Compound & Case & Functional & Remark & Result \\
\hline
HfO2 in the tetragonal P42/nmc structure with Sr replacing 6.25% of the cations, charge-balanced by vacancies on 3.12% of the O sites & clamped to the polar phase's (111) plane at -2% biaxial strain, in its own lowest orientation, one quasi-random Hf30Sr2O62 cell & PBEsol & the same calculation in r2SCAN+rVV10 missed its lab check; the tetragonal cell is distorted, and is tetragonal only on average & energy above the polar Pca2_1 film -34.4 meV per formula unit \\
TiN(111) slab capped by a complete layer of NH in place of the next N plane & C atom (bonded to 3 H and Al; one of 2 alike) of intact adsorbed AlMe2Cl, coverage 1.08 per nm² & r2SCAN on r2SCAN+rVV10 geometries & an idealized termination; a bond of the surface opens; the hole is probably overscreened in this small cell & Bader charge on core-ionised C, counting the hole's positive charge -1.33 e; gain in QTAIM electron population of the adsorbate due to the core hole (exaggerates the charge transfer) 0.23 \\
In-Ga-O in the amorphous phase (In:Ga at. ratio 2:1) & O atom (bonded to 3 In; 3.80 Å from the defect) at interstitial H (charge -1; as a hydroxyl; nearest metals In at 2.8 Å, In at 2.8 Å, In at 3.0 Å, In at 3.0 Å and In at 3.2 Å) & LAK on r2SCAN geometries & such values missed their lab check; a learned potential made the glass; metals trap two of the electrons, and in HSE06 such forms are almost never as stable as charge +1; includes a lasting rearrangement of the glass & ¹⁷O quadrupole coupling constant (C_Q) 3.88 MHz \\
SiH3Cl adsorbed at 1.3 iPr-amd nm⁻² precoverage on the Si-terminated CoSi2(111) surface & 1.49 nm² cell, iPr-amd: N,N'-diisopropylacetamidinate & rev-vdW-DF2 & - & longest intra-adsorbate Si-H bond length 1.49 Å; length of the Si–Cl bond in the adsorbed state 2.10 Å \\
4H-SiC & Si-site Ga paired with a Si-on-C antisite defect, 4H polytype, charge 0, Cs symmetry, local vibrational mode: the highest of 2, in a phonon gap & RPBE at r2SCAN's lattice & its lab check passed, but had no case like this & harmonic frequency ω 662 cm⁻¹ \\
In-Zn-O in the amorphous phase (In:Zn at. ratio 1:1) & O atom (neighbours Zn at 1.93 Å (which has 4 O), Zn at 1.95 Å (4 O), Zn at 1.98 Å (4 O), In at 2.29 Å (6 O)), defect-free, quenched sample 5, 1 eV broadening, energy scale calibrated to ZnO's measured peak & r2SCAN with half a core hole & not checked against measurements; a learned potential made the glass & O K-edge XANES peak height (absolute cross section, peak 1 of 4) 0.89 Mb; oxygen K-edge photoabsorption cross section at peak 2 of 4 1.15 Mb; photoabsorption cross-section σ at the 3rd of 4 O K-edge peaks 0.73 Mb; σ_abs at the 4th of 4 O K-edge maxima 0.52 Mb \\
Pt(111) (clean surface) & C atom (bonded to 2 O and C) of intact adsorbed acetic acid, coverage 0.94 per nm² & PBEsol ΔSCF on r2SCAN+rVV10 geometries & - & C 1s core-level binding energy relative to EF (calibrated against one experimental peak) 287.63 eV \\
bare Ta(110) & C atom (in C5O5W; bonded to O and W; one of 2 alike) of reacted W(CO)6 (split into C5O5W (on Ta) and CO (on Ta)), coverage 0.81 per nm² & r2SCAN on r2SCAN+rVV10 geometries & other products may be lower & Bader effective charge of carbon in the ground state 0.85 e; Bader charge on core-ionised C, counting the hole's positive charge 0.20 e; gain in QTAIM electron population of the adsorbate due to the core hole (exaggerates the charge transfer) 0.93; full span of initial-state C 1s XPS shifts within the set of like atoms (highest − lowest) 0.18 eV \\
sinoite (Si2N2O) & Si-site B paired with an O-on-N antisite defect, charge -1, spin 1/2, about C1 symmetry & DD-PBE0 on HSE06 geometries & this charge is never the stable one & summed spin population Σρ(B) 0.51 electrons; summed spin population Σρ(N) 0.17 electrons; summed spin population Σρ(O) 0.13 electrons; summed spin population Σρ(Si) 0.19 electrons \\
hydroxylated (-111) surface of monoclinic HfO2 with 2.3 terminal OH/nm² and 2.3 bridging OH/nm² & band of the bend of OH bonded to Hf (one mode per cell) at the reacting site before the step O-H* + TiCl4 → O-TiCl3* + HCl, 1.3 nm² cell & r2SCAN+rVV10 & - & band composition (share of the assigned motion) 79 % \\
amorphous In-Ga-Zn-O (In:Ga:Zn = 2:1:2) & O atom (bonded to 1 In and 3 Zn; 3.78 Å from the defect) at an O vacancy (charge +2; the missing O was bonded to 2 In, 1 Ga and 1 Zn; nearest metals Ga at 1.6 Å, Zn at 1.9 Å, In at 2.5 Å, In at 2.7 Å and In at 3.3 Å) & r2SCAN & not checked against measurements; a learned potential made the glass; includes a lasting rearrangement of the glass; without the cell's charged background, about 0.2 eV higher per unit of positive charge; with the core hole its sign may differ & initial-state O 1s core-level shift (CLS) from the mean O binding energy in the defect-free film -0.03 eV; defect-induced initial-state shift in the O 1s binding energy of the same atom 0.23 eV \\
A-La2O3 & O-site N paired with La-site Zr, charge 0, at a 4-fold site of O, C3v symmetry, local vibrational mode: the 2nd highest of 2, mostly of atoms other than the defect's N & HSE06 at r2SCAN's lattice & its lab check passed, but had no case like this; may lie within the host's longitudinal optical band & harmonic frequency ω 574 cm⁻¹ \\
Ru(0001), with a quarter layer of O in hcp hollows (2×2) & band of the symmetric Ti-O stretch of O bonded to three Ru and Ti (mixed with the Ru-O stretch of O bonded to three Ru and Ti; one mode per cell) at the reacting site after the step TiCl4 → TiCl3* + Cl*, 1.0 nm² cell & r2SCAN+rVV10 & the product may have lower forms & average length of the bonds undergoing the stretching vibration 1.839 Å; bond-projected interatomic force constant in Cartesian coordinates 12.0 eV/Å²; band composition (share of the assigned motion) 47 % \\
clean InAs(111)B-2×2 & reaction PH2C(CH3)3(g) → PHC(CH3)3* + H* (dissociative adsorption) at two atoms of one trimer (bare As and bare As), 1.92 nm² cell & RPBE//r2SCAN+rVV10 & r2SCAN+rVV10 missed its lab check on barriers; a lower path may exist & Ea from the adsorbed state 1.45 eV; ΔETS with reactants at infinite separation as reference 1.68 eV; reverse barrier 1.12 eV; max(Ej − Ei) over all states i and later states j of the reaction path 1.68 eV \\
amorphous In-Ga-Zn-O (In:Ga:Zn = 3:1:1) & O atom (bonded to 4 In; to 3 In without the defect; 3.55 Å from the defect) at interstitial H (charge -1; as a hydroxyl; nearest metals Zn at 2.5 Å, In at 2.6 Å, In at 2.6 Å, Ga at 2.6 Å and In at 2.9 Å) & HSE06 on r2SCAN geometries & such values missed their lab check; a learned potential made the glass; metals trap two of the electrons, and in HSE06 such forms are almost never as stable as charge +1; includes a lasting rearrangement of the glass & ¹⁷O quadrupole coupling constant (C_Q) 4.71 MHz \\
otherwise H-covered InN(0001) & reaction NH3(g) + Cl* → NH2* + HCl(g) (exchange with a surface group; the molecule's H atom bonds to the surface group's Cl atom, and the rest of the molecule stays on the surface) at a surface In atom, H on three top atoms in four, a neighbouring In bears H, 1.30 nm² cell & RPBE//r2SCAN+rVV10 & not checked against measurements; a lower path may exist; no saddle was found & Ea from the adsorbed state 2.02 eV \\